DFT results

Within EAM (force field), Pt4Ni3Pd3Cu2 in I4/mmm is found to have a polycrystalline transverse sound velocity of 1.929 km s⁻¹ and a Debye temperature derived from elastic moduli of 272.8 K. Sc-site Lu (10-fold site) in rhombohedral Sc3Pd2 in No. 148 (1 in 18) was studied in r2SCAN, where its substitution energy equals 0.01 eV. Within HSE06, tetragonal RbClF(1 1 0) surface in No. 139 (8.4 Å film) is found to have an IP of 7.26 eV. Within PBEsol, monoclinic InGa3N2As2(0 1 0) surface in No. 8 (9.0 Å film) (remark: doubtful: the gap is so narrow that the bands may be crossed or inverted) is found to have a calculated direct band gap of 0.310 eV. orthorhombic KPbF2Br(1 0 0) surface in No. 63 (8.9 Å film) was studied in vdW-DF-cx, where its CBM depth below vacuum equals 2.06 eV. A neutral Si-on-Sn antisite (site 2 of 3) in Sn3Ge2Si3 in P3m1 (32-atom cell, from the pure elements) was studied in r2SCAN, where its formation energy equals -0.06 eV. Within sX-LDA, a neutral Pd self-interstitial in rhombohedral Pd3AuSn2Sb6 in No. 148 (24-atom cell) is found to have a D(E) averaged from about 0.4 eV below to about 0.4 eV above EF of 0.388 states/eV per atom. The (100) surface of Ni2CuAl in I4/mmm (3.7 Å film) was studied in r2SCAN, where its D(E) averaged from about 0.2 eV below to about 0.2 eV above EF equals 0.591 states/eV per atom. hexagonal Sr3AuIn3Ge2(10-10) surface in No. 189 (19.6 Å film) was studied in HSE06, where its vacuum work function equals 2.84 eV. tetragonal Zr4NiGa(1 0 0) surface in No. 97 (10.0 Å film) was studied in optB88-vdW, where its D(E) averaged from about 0.2 eV below to about 0.2 eV above EF equals 1.298 states/eV per atom. Within r2SCAN, Si-site Ga (9-fold site) in hexagonal LaPd6Si4 in No. 187 (1 in 12) is found to have a D(E) averaged from about 0.4 eV below to about 0.4 eV above EF of 0.406 states/eV per atom. Within HSE06, tetragonal SrMg2Zn2(1 0 0) surface in No. 139 (11.0 Å film) (remark: doubtful: it includes the strain energy of another functional's geometry) is found to have a specific surface energy of 0.75 J m-2. Within r2SCAN, a neutral Ni vacancy (next to 3 In, 5 Ni and 3 Sn) in Ni6In2SnSb in P-6m2 (30-atom cell) is found to have a D(E) averaged from about 0.4 eV below to about 0.4 eV above EF of 0.603 states/eV per atom. Within r2SCAN, tetragonal BeZnTe2(1 1 0) surface in No. 122 (10.3 Å film) is found to have a CBM depth below vacuum of 3.32 eV. Within MACE-MPA-0 (machine-learned potential), tetragonal Ti2WNi in No. 123 is found to have an atomic volume of 14.9 Å^3/atom. La substituting for Hf (site 1 of 2) in HfSnS4 in P3m1 (1 in 6) was studied in r2SCAN+rVV10 (remark: doubtful), where its calculated maximum bandgap in the neighbourhood of the Fermi energy equals 0.619 eV.